HSE06 on r2SCAN geometries run on amorphous indium gallium oxide with an atomic In:Ga ratio of 1:1, In atom (bonded to 5 O at 2.06 to 2.24 Å), quenched, defect-free, sample ID 5 (remark: such values missed their lab check, which had only other elements; a learned potential made the glass) finished: ¹¹⁵In quadrupole coupling C_Q (eQV_zz/h) = 237 MHz
HSE06 on r2SCAN geometries run on amorphous 3:2:1 indium-gallium-zinc oxide, In atom (bonded to 6 O at 2.09 to 2.57 Å), quenched, defect-free, sample ID 8 (remark: such values missed their lab check, which had only other elements; a learned potential made the glass) finished: ¹¹⁵In quadrupole coupling C_Q (eQV_zz/h) = -207 MHz
HSE06 on r2SCAN geometries run on amorphous 3:1:1 indium-gallium-zinc oxide, In atom (bonded to 5 O at 2.06 to 2.28 Å), quenched, defect-free, sample ID 6 (remark: such values missed their lab check, which had only other elements; a learned potential made the glass) finished: ¹¹⁵In quadrupole coupling C_Q (eQV_zz/h) = -319 MHz
r²SCAN run on amorphous In-Zn oxide (In:Zn = 5:1), In atom (bonded to 5 O; 3.41 Å from the defect) at interstitial H (charge -1; as a hydroxyl; nearest metals Zn at 2.2 Å, In at 2.3 Å, In at 2.6 Å, In at 2.8 Å and In at 3.4 Å) (remark: such values missed their lab check, which had only other elements; a learned potential made the glass; it may ionize in a larger cell; metals trap two of the electrons, and in HSE06 such forms are almost never as stable as charge +1) finished: ¹¹⁵In quadrupole coupling C_Q (eQV_zz/h) = -65 MHz, asymmetry parameter η of the electric field gradient tensor = 0.20
r²SCAN run on amorphous indium zinc oxide with an atomic In:Zn ratio of 2:1, In atom (bonded to 6 O at 2.12 to 2.34 Å), quenched, defect-free, sample ID 7 (remark: such values missed their lab check, which had only other elements; a learned potential made the glass) finished: ¹¹⁵In quadrupole coupling C_Q (eQV_zz/h) = 176 MHz, asymmetry parameter η of the electric field gradient tensor = 0.55
LAK on r2SCAN geometries run on amorphous indium gallium oxide with an atomic In:Ga ratio of 2:1, In atom (bonded to 6 O; 2.78 Å from the defect) at interstitial H (charge +1; as a hydroxyl; nearest metals Ga at 2.4 Å, Ga at 2.4 Å, Ga at 2.4 Å, In at 2.8 Å and In at 2.9 Å) (remark: such values missed their lab check, which had only other elements; a learned potential made the glass) finished: ¹¹⁵In quadrupole coupling C_Q (eQV_zz/h) = -175 MHz
LAK on r2SCAN geometries run on amorphous 10:1:1 indium-gallium-zinc oxide, In atom (bonded to 5 O; to 4 O without the defect; 3.14 Å from the defect) at an O vacancy with one H 2.3 Å away (charge -1; as H on metal; the missing O was bonded to 3 In; the metals nearest to the vacant site are In at 1.5 Å, In at 1.9 Å, In at 2.3 Å, In at 3.1 Å and In at 3.5 Å) (remark: such values missed their lab check, which had only other elements; a learned potential made the glass; it may ionize in a larger cell; metals trap two of the electrons, and in HSE06 such forms are almost never as stable as charge +1) finished: ¹¹⁵In quadrupole coupling C_Q (eQV_zz/h) = 255 MHz
LAK on r2SCAN geometries run on amorphous In-Ga oxide (In:Ga = 1:5), In atom (bonded to 6 O; 3.76 Å from the defect) at interstitial H (charge +1; as a hydroxyl; nearest metals Ga at 2.3 Å, Ga at 2.5 Å, In at 2.5 Å, Ga at 2.6 Å and Ga at 3.0 Å) (remark: such values missed their lab check, which had only other elements; a learned potential made the glass) finished: ¹¹⁵In quadrupole coupling C_Q (eQV_zz/h) = 165 MHz
HSE06 on r2SCAN geometries run on amorphous In-Ga oxide (In:Ga = 3:1), In atom (bonded to 7 O; to 6 O without the defect; 3.78 Å from the defect) at interstitial H (charge -1; as a hydroxyl; nearest metals Ga at 2.4 Å, In at 2.4 Å, In at 2.5 Å, In at 2.7 Å and In at 3.5 Å) (remark: such values missed their lab check, which had only other elements; a learned potential made the glass; metals trap two of the electrons, and in HSE06 such forms are almost never as stable as charge +1; includes a lasting rearrangement of the glass) finished: ¹¹⁵In quadrupole coupling C_Q (eQV_zz/h) = 202 MHz
r²SCAN run on amorphous form of In₂O₃, In atom (bonded to 6 O; 2.71 Å from the defect) at interstitial H (charge +1; as a hydroxyl; nearest metals In at 2.7 Å, In at 2.7 Å, In at 2.7 Å, In at 3.2 Å and In at 3.8 Å) (remark: such values missed their lab check, which had only other elements; a learned potential made the glass; the structure isn't a minimum in HSE06) finished: ¹¹⁵In quadrupole coupling C_Q (eQV_zz/h) = 146 MHz, asymmetry parameter η of the electric field gradient tensor = 0.80
LAK on r2SCAN geometries run on a-InGaZnO₄ (cooling rate 270 K/ps), In atom (bonded to 5 O; 3.80 Å from the defect) at interstitial H (charge +1; as a hydroxyl; nearest metals Zn at 2.3 Å, Zn at 2.6 Å, In at 2.7 Å, Ga at 2.7 Å and Zn at 2.7 Å) (remark: such values missed their lab check, which had only other elements; a learned potential made the glass) finished: ¹¹⁵In quadrupole coupling C_Q (eQV_zz/h) = 167 MHz